With PBEsol, we obtain for an ordered alloy with bismuth at a site fraction x = 1/16 on the copper sublattice of copper (Fm-3m, no. 225) (neutral Im-3m Cu15Bi cell) a mean a-axis lattice parameter in terms of the host cell of 3.663 Å.
Calculations on an ordered alloy with magnesium at a site fraction x = 1/16 on the molybdenum sublattice of molybdenum (Im-3m, no. 229) (Mo15Mg cell in Pm-3m, no net charge) with RPBE yield a mean a-axis lattice parameter in terms of the host cell of 3.180 Å.